Computed values

According to DFT-r2SCAN, a substitutional Se impurity at the P site in Al$_3$Ga$_3$N$_4$P$_2$ (P-4m2) (1 in 8) has a unit-cell edge length a of 3.404 Å, a lattice constant c of 14.11 Å, an average distance from the dopant site to its 4 nearest neighbors of 2.424 Å and a relative variation of the volume per atom of 0.711 %. At the DFT-r2SCAN level, a substitutional Ti dopant in bcc Mo (1 in 32) shows a unit-cell edge length a of 3.150 Å, an average distance from the dopant site to its 8 nearest neighbors of 2.744 Å and a relative variation of the volume per atom of -0.066 %. According to DFT-PBEsol, a substitutional Ge dopant in hcp Co (P6$_3$/mmc) (4.17% Ge) has a unit-cell edge length a of 2.461 Å, a lattice constant c of 3.985 Å, an average distance from the dopant site to its 12 nearest neighbors of 2.485 Å and a relative variation of the volume per atom of 0.834 %. At the r²SCAN+D3(BJ) level, a substitutional S impurity at the I site (site 2 of 3) in Ti$_2$BrI$_5$ (Amm2) (1 in 20) (remark: doubtful: the cells may differ in a second way, such as a distortion that only some of them made, so their differences needn't come from the stated change) shows a unit-cell edge length a of 6.407 Å and a relative variation of the volume per atom of -2.685 %. At the DFT-r2SCAN level, a substitutional Cr impurity at the Mg site in zinc-blende MgSe (F-43m) (12.5% Cr) shows a unit-cell edge length a of 5.934 Å, an average distance from the dopant site to its 4 nearest neighbors of 2.547 Å and a relative variation of the volume per atom of -0.642 %. According to DFT-r2SCAN, a substitutional Nb impurity at the Ta site in TaHfC$_2$ (R-3m) (1 in 7) has a unit-cell edge length a of 3.208 Å, a lattice constant c of 15.79 Å, an average distance from the dopant site to its 6 nearest neighbors of 2.259 Å and a relative variation of the volume per atom of 0.088 %. According to DFT-r2SCAN, ZnN$_6$ (P1) has a unit-cell edge length a of 5.630 Å, a cell length b of 6.174 Å and a lattice constant c of 7.158 Å. At the DFT-r2SCAN level, a substitutional Pb impurity at the In site (site 2 of 2) in Al$_2$In$_2$BAs$_5$ (R3m) (1 in 8) shows a unit-cell edge length a of 4.034 Å, a lattice constant c of 50.13 Å, an average distance from the dopant site to its 4 nearest neighbors of 2.713 Å and a relative variation of the volume per atom of 1.009 %.